crystal & symmetry & method & mean Bader charge (Hf) [e] & mean Bader charge (Ni) [e] & mean Bader charge (P) [e] \\
\hline
HfNi3P2 & C2/m & DFT (r2SCAN) & 1.81 & -0.04 & -0.85 \\